First-principles data

silicon, interstitial O atom (O_i), charge 0, C2 symmetry, atom: the defect's O, with 2 Si as neighbours | r2SCAN | ∠(Si–O–Si): 170 degrees
4H-silicon carbide, O-on-C substitution complexed with an O-on-C substitution (O_C–O_C), 4H polytype, charge 0, C1 symmetry, atom: the defect's O with the shorter distance to its nearest Si, with 2 Si as neighbours | r2SCAN | ∠(Si–O–Si): 127 degrees